## F as an interstitial at the interface of SiO2 on Si0.75Ge0.25(001), 1.66×10¹⁴ per cm²
r2SCAN results
remark: another sort of site lies lower; includes band bending; a lone dopant may differ; an idealized interface; this method failed its lab check
upward shift of the SiO<sub>2</sub> band edges relative to those of Si<sub>0.75</sub>Ge<sub>0.25</sub> caused by the dopant: 0.22 eV

## trigonal BaMg<sub>2</sub>As<sub>2</sub> (0001)/tetragonal La<sub>2</sub>O<sub>2</sub>Te (101) interface
r²SCAN+rVV10 with HSE06 band edges results
VBO (BaMg<sub>2</sub>As<sub>2</sub> − La<sub>2</sub>O<sub>2</sub>Te): 0.43 eV
CBO (BaMg<sub>2</sub>As<sub>2</sub> − La<sub>2</sub>O<sub>2</sub>Te): -0.61 eV